Simulation summary

MnMo₂F₁₂ in P1̄, No. 2 | r2SCAN+U+rVV10 | gap slope with pressure: -26.1 meV/GPa | theoretical gap slope with log volume: 0.53 eV | theoretical least direct gap slope with log volume: 0.50 eV | log moment slope with log volume: 0.02 | hydrostatic bulk modulus: 20.3 GPa
Mg₃Te₂Se in Cc, No. 9 | r2SCAN+rVV10 | gap slope with pressure: 105 meV/GPa | theoretical gap slope with log volume: -4.46 eV | theoretical least direct gap slope with log volume: -4.46 eV | hydrostatic bulk modulus: 42.3 GPa
Sr₇Y₆SF₃₀ in R3̄, No. 148 | DFT (r2SCAN) | gap slope with pressure: 47.2 meV/GPa | theoretical gap slope with log volume: -4.43 eV | theoretical least direct gap slope with log volume: -4.43 eV | hydrostatic bulk modulus: 93.9 GPa
MnTa2O6 in Pbcn | r2SCAN+U | gap slope with pressure: -42.9 meV/GPa | theoretical gap slope with log volume: 6.52 eV | theoretical least direct gap slope with log volume: 6.69 eV | log moment slope with log volume: 0.12 | hydrostatic bulk modulus: 152 GPa
Dy₄Te₃S₄ in C2/m, No. 12 | r2SCAN+rVV10 (remark: 4f levels left out) | gap slope with pressure: -40.0 meV/GPa | theoretical gap slope with log volume: 2.34 eV | theoretical least direct gap slope with log volume: 2.11 eV | hydrostatic bulk modulus: 58.5 GPa
BaSc2Si3O10 in P21/m | DFT (r2SCAN) | gap slope with pressure: 34.3 meV/GPa | theoretical gap slope with log volume: -3.95 eV | theoretical least direct gap slope with log volume: -4.66 eV | hydrostatic bulk modulus: 115 GPa
SrPS₄ in P1̄, No. 2 | r2SCAN+rVV10 | gap slope with pressure: -100 meV/GPa | theoretical gap slope with log volume: 2.66 eV | theoretical least direct gap slope with log volume: 1.60 eV | hydrostatic bulk modulus: 26.6 GPa
Rb₃Ca₂BiO₆ in C2/m, No. 12 | DFT (r2SCAN) | gap slope with pressure: 55.8 meV/GPa | theoretical gap slope with log volume: -4.11 eV | theoretical least direct gap slope with log volume: -3.65 eV | hydrostatic bulk modulus: 73.6 GPa
Sn2TeSe in Pmc21 | r2SCAN+rVV10 | gap slope with pressure: -143 meV/GPa | theoretical gap slope with log volume: 3.85 eV | theoretical least direct gap slope with log volume: 2.13 eV | hydrostatic bulk modulus: 26.9 GPa
CaZr(SO4)3 in R3c | DFT (r2SCAN) | gap slope with pressure: 70.9 meV/GPa | theoretical gap slope with log volume: -5.25 eV | theoretical least direct gap slope with log volume: -5.33 eV | hydrostatic bulk modulus: 74.0 GPa
SrCo₂Fe(PO₄)₃ in Imma, No. 74 | r2SCAN+U | gap slope with pressure: -3.0 meV/GPa | theoretical gap slope with log volume: 0.36 eV | theoretical least direct gap slope with log volume: 0.36 eV | log moment slope with log volume: 0.04 | hydrostatic bulk modulus: 117 GPa
SrZnAsF in P4/nmm, No. 129 | DFT (r2SCAN) | gap slope with pressure: 6.9 meV/GPa | theoretical gap slope with log volume: -0.41 eV | theoretical least direct gap slope with log volume: -0.41 eV | hydrostatic bulk modulus: 59.5 GPa